Computed values

formula  space group  case  theory  remark  result
ZrSnTe10  -  two-dimensional (2D) nanosheet  DFT-r2SCAN  -  density of states N(E) averaged over approximately EF ± 0.4 eV 0.374 states/eV per atom
ordered GaTe0.5Se0.5  R3m  two-dimensional (2D) nanosheet, 1L nanosheet  PW91  doubtful  ionization potential 5.48 eV
1T-TaSe2  P-3m1  phosphorus substitutional on selenium, biaxial ε∥ = -3% on (0001), 12.5% P  PBE+D3(BJ)  -  density of states N(E) averaged over approximately EF ± 0.4 eV 0.441 states/eV per atom
NaAuSe  P63/mmc  -  DFT-HSE06  -  calculated electronic band gap 0.00 eV
Rb2PdAgF6  I4/mmm  (100)-oriented surface, film thickness 12.2 Å  DFT-PBEsol  -  surface energy 0.35 J/m^2
RhCo2  -  film, in (001) orientation,, around 12 Å thick, {110} surface in the parent cubic setting  DFT-PBE  -  density of states N(E) averaged over approximately EF ± 0.2 eV 1.431 states/eV per atom; spin polarisation near the Fermi level -38.64 %; maximum spin magnetic moment on a single atom 1.822 μB
PdSi  Pmmn  (001)-oriented surface, film thickness 20.0 Å  vdW-DF  -  density of states N(E) averaged over approximately EF ± 0.2 eV 0.205 states/eV per atom
Hf2ZrS3Se3  -  neutral S vacancy (next to 1 Hf and 2 Zr) in a sheet, 27-atom cell  DFT-PBEsol  -  E_vac − EF 4.96 eV
TaWMoSi6  Fmm2  neutral silicon monovacancy (next to 3 Mo, 5 Si, 1 Ta and 1 W), 27-atom supercell, referenced to the pure elements  BLYP  doubtful: it includes the strain energy of another functional's geometry  ΔEf 1.27 eV
YAlO3  Pnma  (100)-oriented surface, film thickness 8.0 Å  HSE06@PBE  -  calculated min. direct gap 5.157 eV
B1 TiC  -  (110)-oriented surface, film thickness 6.1 Å  DFT-PBEsol  -  density of states N(E) averaged over approximately EF ± 0.2 eV 0.241 states/eV per atom
H4MgCdO4  C2/m  two-dimensional (2D) nanosheet, 2-layer slab  r²SCAN+D3(BJ)  -  cleavage energy 0.63 J/m^2